Computed values

amorphous InGaZnO4 generated with a cooling rate of 270 K/ps, In atom (neighbours O at 2.08, 2.09, 2.12, 2.20 and 2.33 Å; nearest metal Zn at 2.94 Å; 7.58 Å from the defect) at an O vacancy holding one H (charge 0; as H on metal; the missing O was bonded to 2 In and 2 Zn; nearest metals Zn at 1.7 Å, Zn at 1.8 Å, Ga at 2.7 Å, In at 2.7 Å and Ga at 3.3 Å)
functional: HSE06 on r2SCAN geometries
remark: a learned potential made the glass; it may ionize in a larger cell; this form is never the stable one in HSE06
net s spin on the atom (in its PAW sphere): 0.002 electrons
net p spin on the atom (in its PAW sphere): 0.001 electrons
net d spin on the atom (in its PAW sphere): 0.000 electrons